orthorhombic NiGe in Pnma
functional: r2SCAN
density of states within about 0.2 eV of the Fermi level: 0.270 states/eV per atom

gallium(III) selenide (Ga$_2$Se$_3$), (010)-oriented film, approximately 12 Å thick, with S on the outermost Se sites
functional: PBEsol
calculated smallest direct gap: 1.380 eV

Zr$_2$TaNbN$_4$ in No. 25, substitutional titanium impurity at the niobium site, 1 in every 4 substituted
functional: PET-OMAD-S (machine-learned potential)
substitution energy: -0.94 eV

TaNbO$_5$ in No. 8
functional: PBEsol
shortest distance between two atoms: 1.799 Å